DFT results

| Compound | Symmetry | Case | Theory | Remark | Net moment [μB per atom] |
|---|---|---|---|---|---|
| Co6 Mn1 Ti1 | No. 123 | - | r2SCAN meta-GGA | doubtful | 1.45 |
| UPt4B | P6/mmm | +1% biaxial strain in the (11-20) plane | rMS-RPBEl | doubtful: the cells may be in different spin or electronic states, so their differences needn't come from the stated change | 0.36 |
| C6H18Cr2N12 | No. 148 | ε_[1-100] = -1.6%, uniaxial | HSE06 hybrid DFT | - | 0.16 |
| Ba1 Cr1 Ni1 O5 Y1 | No. 99 | - | DFT-LDA | - | 0.29 |
| F3 Ni1 O1 | No. 12 | ε_[010] = -0.8%, uniaxial | HSE06 hybrid DFT | doubtful: the run may have ended in a false, metastable or unconverged electronic or spin state | 0.40 |
| Cr1 In1 | No. 227 | - | HSE06 hybrid DFT | - | 0.00 |
| Pd1 Sb2 U1 | No. 129 | +1% (001) biaxial strain | GGA-PBEsol | - | 0.00 |
| Br1 Cl5 Cs2 V1 | No. 107 | - | vdW-DF2 | - | 0.11 |
| F4 Gd3 S2 | No. 139 | ε_[001] = -3%, uniaxial | HSEsol | - | 2.34 |
| Mo1 S6 Sn1 V1 | No. 156 | at 2 GPa | r²SCAN+rVV10 | - | 0.12 |
| Fe1 Mn1 Si2 Y1 | No. 22 | - | r2SCAN meta-GGA | - | 0.65 |
| SrNiPt3S5O3 | Cm | - | r2SCAN meta-GGA | - | 0.15 |
| Ir1 Si2 Ti1 Y2 | No. 115 | - | OFR2 | - | 0.20 |
| Cr1 N6 Ti1 Zr4 | No. 12 | - | GGA-PBEsol | - | 0.07 |
| Cl1 Ho1 O4 Sb2 | No. 123 | - | BLYP+U | - | 0.50 |
| BaTi2AlO6 | Cm | - | MS-PBEl | - | 0.10 |